Simulation summary

crystal; symmetry; system; functional; remark; result; lab value
GeSi3; P-4m2; P on Si's site, an ordered alloy, on the 1c site with 4 Si neighbours at a mean 2.36 Å; r²SCAN with HSE06 band edges + a hydrogenic model with r²SCAN's band mass; this method missed its lab check; "(1+/0) CTL above the VBM 0.90 eV; (1+/0) CTL below the CBM 0.03 eV"; -
sulfur vacancy in an isolated 2H-phase WS2 monolayer stretched biaxially by 4%; -; -; r²SCAN+rVV10+SOC; such values missed their lab check; "(0/1-) CTL above the VBM 1.20 eV; (0/1-) CTL below the CBM -0.21 eV; (0/-1) charge transition level relative to the vacuum level -4.47 eV"; -
m-HfO2; -; interstitial Co (Co(i)), in its lowest form at each charge; DD-r²SCAN; not checked against measurements; "(3+/2+) CTL above the VBM 1.50 eV; pressure derivative of the (+3/+2) level position above the valence-band maximum -6 meV/GPa; pressure coefficient of E_C − ε(+3/+2) 14 meV/GPa"; -
zinc-blende AlAs; F-43m; interstitial B; r²SCAN with HSE06 band edges; "a lower state may be missing; the guest may have taken a host atom's site; an unsure finite-size correction"; "(3+/1+) CTL above the VBM 0.41 eV; (3+/1+) CTL below the CBM 1.68 eV"; -
Zn2SnO4; P4122; Au on Zn's site, on the 4c site with 4 O neighbours at a mean 1.99 Å; HSE; "spin-orbit coupling matters here, and is left out; less sure for a partly filled d or f shell; the host's gap may be too narrow"; "(1+/0) CTL above the VBM 0.82 eV; (1+/0) CTL below the CBM 2.51 eV; (0/1-) CTL above the VBM 2.05 eV; (0/1-) CTL below the CBM 1.28 eV"; -
free-standing ML InSe containing one (NH)_Se center; -; -; r²SCAN+rVV10; "the carrier is lower when delocalised; such values missed their lab check"; "(1+/0) CTL above the VBM -0.98 eV; (1+/0) CTL below the CBM 3.05 eV; (+1/0) charge transition level relative to the vacuum level -7.25 eV"; -
Ge_Mo in free-standing monolayer 2H-MoS2; -; -; r²SCAN+rVV10; such values missed their lab check; "(1+/0) CTL above the VBM 0.08 eV; (1+/0) CTL below the CBM 1.69 eV; (+1/0) charge transition level relative to the vacuum level -6.08 eV; (0/1-) CTL above the VBM 0.94 eV; (0/1-) CTL below the CBM 0.83 eV; (0/-1) charge transition level relative to the vacuum level -5.22 eV"; -
sphalerite ZnSe; -; substitutional P impurity at the Se site (PSe); HSE; "the host's gap may be too narrow; not checked against measurements"; "(0/1-) CTL above the VBM 0.42 eV; (0/1-) CTL below the CBM 2.00 eV"; ZnSe (F-43m): defect level above the valence band 85 meV (for P, acceptor), defect level above the valence band 87 meV (for P, acceptor, Se site, approximate)
cubic Sc2O3; -; interstitial Cl (Cl(i)); G0W0@r²SCAN + r²SCAN relaxation energies; "a lower state may be missing; an unsure finite-size correction; the host's gap may be too narrow; not converged with the cell's size; not checked against measurements"; (3+/1+) CTL above the VBM 0.69 eV; -
Sb_Ge in free-standing puckered monolayer GeSe; -; -; dielectric-dependent range-separated hybrid r²SCAN; such values missed their lab check; "(1+/1-) CTL above the VBM 1.40 eV; (1+/1-) CTL below the CBM 1.25 eV; (+1/-1) charge transition level relative to the vacuum level -4.11 eV"; -
MgAl2O4 spinel; Fd-3m; Cr on Mg's site; HSE; "less sure for a partly filled d or f shell; the host's gap may be too narrow; this method missed its lab check"; "(2+/1+) CTL above the VBM 2.29 eV; (2+/1+) CTL below the CBM 4.90 eV; (1+/0) CTL above the VBM 3.71 eV; (1+/0) CTL below the CBM 3.48 eV; (0/1-) CTL above the VBM 6.15 eV; (0/1-) CTL below the CBM 1.03 eV"; -
YAl3N4; Cm, no. 8; interstitial Ru (Ru(i)), an ordered alloy; G0W0@r²SCAN + r²SCAN relaxation energies; "a lower state may be missing; less sure for a partly filled d or f shell; the host's gap may be too narrow; not converged with the cell's size; not checked against measurements"; (1-/2-) CTL above the VBM 2.98 eV; -
tetragonal ZrO2; -; substitutional Ni impurity at the Zr site (NiZr); r²SCAN with HSE06 band edges; "less sure for a partly filled d or f shell; the host's gap may be too narrow; this method missed its lab check"; "(3-/4-) CTL above the VBM 5.19 eV; (3-/4-) CTL below the CBM 0.52 eV"; -
4H-SiC; P6_3mc, no. 186; interstitial Fe (Fe(i)); r²SCAN with HSE06 band edges; "a lower state may be missing; less sure for a partly filled d or f shell; the host's gap may be too narrow"; "(2+/1+) CTL above the VBM 1.31 eV; (2+/1+) CTL below the CBM 1.82 eV; (1+/0) CTL above the VBM 1.68 eV; (1+/0) CTL below the CBM 1.45 eV; (0/1-) CTL above the VBM 2.44 eV; (0/1-) CTL below the CBM 0.70 eV"; -
ZnInGaO4; R3m, no. 160; substitutional Mn impurity at the Zn site (MnZn); HSE; "less sure for a partly filled d or f shell; a charge may not be stable; the host's gap may be too narrow; this method missed its lab check"; "(3+/2+) CTL above the VBM 0.49 eV; (3+/2+) CTL below the CBM 2.55 eV; (2+/1+) CTL above the VBM 0.72 eV; (2+/1+) CTL below the CBM 2.32 eV"; -
B-Ta2O5; C2/c, no. 15; substitutional Mo impurity at the Ta site (MoTa); G0W0@r²SCAN + r²SCAN relaxation energies; "less sure for a partly filled d or f shell; the host's gap is unsure; not converged with the cell's size; not checked against measurements"; (1+/0) CTL above the VBM 2.97 eV; -
α-Al2O3; R-3c, no. 167; substitutional N impurity at the O site complexed with interstitial H (N(O)–H(i)), in its lowest form at each charge; HSE; "the pair may not be bound; not checked against measurements"; "(0/2-) CTL above the VBM 6.88 eV; pressure derivative of the (0/-2) level position above the valence-band maximum 18 meV/GPa; pressure coefficient of E_C − ε(0/-2) 33 meV/GPa"; -
fluorite CaF2; -; interstitial Ni (Ni(i)); r²SCAN with HSE06 band edges; "a lower state may be missing; less sure for a partly filled d or f shell; the host's gap may be too narrow"; "(1+/0) CTL above the VBM 7.00 eV; (1+/0) CTL below the CBM 2.45 eV"; -
wurtzite GaN; P63mc; K on Ga's site, net spin 0 μB at charge +2 and 1 μB at charge +1; HSE; "the spin is unsure; may be a broken-symmetry spin state"; "(2+/1+) CTL above the VBM 0.30 eV; (2+/1+) CTL below the CBM 2.91 eV"; -
wurtzite AlN; P6_3mc, no. 186; substitutional Hf impurity at the Al site complexed with a substitutional O impurity at the N site (HfAl–ON), in its lowest form at each charge; r²SCAN; not checked against measurements; "(1+/0) CTL above the VBM 3.73 eV; pressure derivative of the (+1/0) level position above the valence-band maximum 22 meV/GPa; pressure coefficient of E_C − ε(+1/0) 20 meV/GPa"; -
low quartz (SiO2); -; substitutional As impurity at the Si site complexed with interstitial H (As(Si)–H(i)), net spin 1 μB at charge +1 and 0 μB at charge 0, in a metastable form at charge +1; HISS; "it has rearranged away from the named sites; one charge is never the lowest (negative U); this method missed its lab check"; "(1+/0) CTL above the VBM 2.16 eV; (1+/0) CTL below the CBM 6.81 eV"; -
C; Fd-3m, no. 227; interstitial W (W(i)); r²SCAN with HSE06 band edges; "a lower state may be missing; not converged with the cell's size; spin-orbit coupling matters here, and is left out; less sure for a partly filled d or f shell; the host's gap may be too narrow"; "(1+/0) CTL above the VBM 1.05 eV; (1+/0) CTL below the CBM 4.25 eV; (0/1-) CTL above the VBM 4.81 eV; (0/1-) CTL below the CBM 0.49 eV"; -
zinc-blende GeSi; F-43m; interstitial Ta; HSE; "a lower state may be missing; spin-orbit coupling matters here, and is left out; less sure for a partly filled d or f shell; this method missed its lab check"; "(1+/0) CTL above the VBM 0.51 eV; (1+/0) CTL below the CBM 0.58 eV; (0/1-) CTL above the VBM 0.97 eV; (0/1-) CTL below the CBM 0.13 eV"; -
α-As2Te3; C2/m, no. 12; substitutional Cr impurity at the As site (CrAs), on the 4i site with 6 Te neighbours at a mean 2.87 Å; DD-RSH-CAM; "spin-orbit coupling matters here, and is left out; less sure for a partly filled d or f shell; a charge may not be stable; this method missed its lab check"; "(0/1-) CTL above the VBM 0.54 eV; (0/1-) CTL below the CBM 0.07 eV"; -